First-principles data

formula, space group, system, functional, remark, work function [eV]
LuCuCoP2, I-4m2, "(100) surface, 7.5 Å film", DFT-PBEsol, -, 4.03
WPtCu intermetallic, #129, "(100) facet, 6.9 Å thick layer", DFT-PBEsol, -, 4.76
Fe2CoPdNi2, C2/m, "(100) surface, 3.8 Å film", DFT-r2SCAN, -, 3.99
tin bismuth selenide (Sn5BiSe6), #12, "(010) facet, 12.4 Å thick layer", DFT-PBEsol, -, 3.83
LaAu2Ag2 intermetallic, #139, "(100) facet, 10.0 Å thick layer", DFT-HSE06, -, 3.48
hafnium tantalum carbide (Hf2Ta2C3), #12, "(001) facet, 5.3 Å thick layer", SCAN+rVV10, -, 3.96
Pd4AgSn, C2/m, "(100) surface, 12.6 Å film", DFT-PBEsol, -, 4.60
lanthanum antimonide (LaSb2), #14, "(010) facet, 14.5 Å thick layer", HISS, -, 3.80
chromium molybdenum arsenide (CrMoAs2), #26, "(010) facet, 12.5 Å thick layer", DFT-PBEsol, -, 3.52
VMo11, Immm, "(001) surface, 13.2 Å film", HSEsol, -, 4.67
Ta11Ru intermetallic, #71, "(001) facet, 6.9 Å thick layer", DFT-r2SCAN, -, 4.83
SmRh intermetallic, #221, "(110) facet, 7.2 Å thick layer", DFT-PBEsol, -, 3.25
vanadium oxide (VO), -, "(11-20)-oriented film, ~9 Å thick", DFT-r2SCAN, "doubtful: the cells may be in different spin or electronic states, so their differences needn't come from the stated change", 4.20
V3AsN, #63, "(110) facet, 8.8 Å thick layer", HSEsol, -, 3.95
MoIr4Cu3Al4 intermetallic, #5, "(100) facet, 12.2 Å thick layer", DFT-HSE06, -, 4.63
Ba3Au4Cu2 intermetallic, #12, "(010) facet, 6.9 Å thick layer", DFT-HSE06, -, 2.84